{"formula": "intermetallic NbIr", "case": "(101)-oriented slab, t ≈ 9 Å, outermost Nb atoms replaced with V", "xc": "vdW-DF2", "density of states within about 0.2 eV of the Fermi energy [states/eV per atom]": 0.968, "electron spin polarization in an energy window around EF [%]": 13.13, "largest atomic spin magnetic moment [μ_B]": 1.474}
{"formula": "B2 VRu", "sg": "Pm-3m, cubic", "case": "(110)-oriented surface, t_film = 4.2 Å", "xc": "HSE06", "density of states within about 0.2 eV of the Fermi energy [states/eV per atom]": 0.711}
{"formula": "Pd2Au6Al", "sg": "C2/m", "xc": "r2SCAN+SOC", "density of states within about 0.2 eV of the Fermi energy [states/eV per atom]": 0.308}
{"formula": "W2IrRh", "sg": "I4/mmm", "xc": "HSEsol", "density of states within about 0.2 eV of the Fermi energy [states/eV per atom]": 0.315, "avg. Fermi velocity vF [10⁵ m/s]": 9.557}
{"formula": "intermetallic Ba2Pt", "case": "(11-20)-oriented slab, approximately 9 Å thick", "xc": "vdW-DF3-opt2", "density of states within about 0.2 eV of the Fermi energy [states/eV per atom]": 0.633}
{"formula": "cubic intermetallic Mn3Pt", "sg": "Pm-3m, cubic", "case": "(111)-oriented surface, t_film = 8.3 Å", "xc": "r²SCAN", "density of states within about 0.2 eV of the Fermi energy [states/eV per atom]": 1.166, "electron spin polarization in an energy window around EF [%]": 7.04, "largest atomic spin magnetic moment [μ_B]": 3.456}
{"formula": "NbNi3", "case": "(001) film, about 14 Å thick, with Ta for the outermost Nb", "xc": "PBEsol", "density of states within about 0.2 eV of the Fermi energy [states/eV per atom]": 0.629}
{"formula": "lanthanum tantalum silicide (LaTaSi3)", "case": "(11-20)-oriented slab, thickness ≈ 9 Å, indices referred to the ordered cell, Ge substituted for the outermost Si", "xc": "r²SCAN", "density of states within about 0.2 eV of the Fermi energy [states/eV per atom]": 0.630}
{"formula": "orthorhombic intermetallic Sr2Zn3", "sg": "Cmce, orthorhombic", "xc": "sX-LDA", "density of states within about 0.2 eV of the Fermi energy [states/eV per atom]": 0.529}
{"formula": "CuAs2Se", "sg": "P3m1", "xc": "MGGAC", "density of states within about 0.2 eV of the Fermi energy [states/eV per atom]": 0.387, "avg. Fermi velocity vF [10⁵ m/s]": 5.513}
{"formula": "tetragonal intermetallic Pt4Au", "sg": "I4/m, tetragonal", "case": "(110)-oriented surface, t_film = 13.3 Å", "xc": "HISS", "density of states within about 0.2 eV of the Fermi energy [states/eV per atom]": 0.581}
{"formula": "Nb2CSe2", "sg": "P-3m1", "case": "sheet, 2 layers", "xc": "rVV10", "density of states within about 0.2 eV of the Fermi energy [states/eV per atom]": 0.209}
{"formula": "tetragonal scandium gallium oxide (Sc4Ga2O)", "sg": "I4/mmm, tetragonal", "xc": "LDA", "density of states within about 0.2 eV of the Fermi energy [states/eV per atom]": 0.574}
{"formula": "hexagonal intermetallic Au3Cu3Ga", "sg": "P6_3/m, hexagonal", "case": "(0001)-oriented surface, t_film = 11.2 Å", "xc": "PBEsol", "density of states within about 0.2 eV of the Fermi energy [states/eV per atom]": 0.324}
{"formula": "orthorhombic intermetallic RhCoCuAl3", "sg": "Amm2, orthorhombic", "case": "(010)-oriented surface, t_film = 4.1 Å", "xc": "MS-B86bl", "density of states within about 0.2 eV of the Fermi energy [states/eV per atom]": 0.586}
{"formula": "tetragonal Ti2SiAsTe2", "sg": "P-4m2, tetragonal", "case": "2D sheet, 3-layer stack", "xc": "LDA", "density of states within about 0.2 eV of the Fermi energy [states/eV per atom]": 0.369}
{"formula": "cubic intermetallic Ti3Ru", "sg": "Fm-3m, cubic", "case": "(110)-oriented surface, t_film = 11.0 Å", "xc": "r²SCAN", "density of states within about 0.2 eV of the Fermi energy [states/eV per atom]": 0.838, "electron spin polarization in an energy window around EF [%]": 11.32, "largest atomic spin magnetic moment [μ_B]": 1.402}
{"formula": "La4GaSb", "sg": "C2/c", "case": "(100) surface, 8.2 Å film", "xc": "PBEsol", "density of states within about 0.2 eV of the Fermi energy [states/eV per atom]": 1.335}
{"formula": "tetragonal intermetallic Y4ScAu5", "sg": "P4/mmm, tetragonal", "xc": "HISS", "density of states within about 0.2 eV of the Fermi energy [states/eV per atom]": 0.456}
{"formula": "ScTiO", "sg": "P4/nmm", "case": "(110) surface, 8.9 Å film", "xc": "HSE06", "density of states within about 0.2 eV of the Fermi energy [states/eV per atom]": 0.490}
{"formula": "rhombohedral MnNiSTe", "sg": "R3m, rhombohedral", "xc": "r2SCAN+rVV10", "density of states within about 0.2 eV of the Fermi energy [states/eV per atom]": 0.440, "avg. Fermi velocity vF [10⁵ m/s]": 4.218, "electron spin polarization in an energy window around EF [%]": 33.09, "largest atomic spin magnetic moment [μ_B]": 4.096}
{"formula": "orthorhombic intermetallic DyNiIn2", "sg": "Cmcm, orthorhombic", "case": "(001)-oriented surface, t_film = 7.4 Å", "xc": "PBEsol", "density of states within about 0.2 eV of the Fermi energy [states/eV per atom]": 2.230, "electron spin polarization in an energy window around EF [%]": -72.94, "largest atomic spin magnetic moment [μ_B]": 4.571}
{"formula": "MgSc2Ir", "case": "(110) film, about 9 Å thick (on the ordered crystal's own axes)", "xc": "mBEEF", "density of states within about 0.2 eV of the Fermi energy [states/eV per atom]": 0.747}
{"formula": "rhombohedral intermetallic BaAgZn2", "sg": "R-3m, rhombohedral", "case": "(11-20)-oriented surface, t_film = 6.7 Å", "xc": "r²SCAN", "density of states within about 0.2 eV of the Fermi energy [states/eV per atom]": 0.665}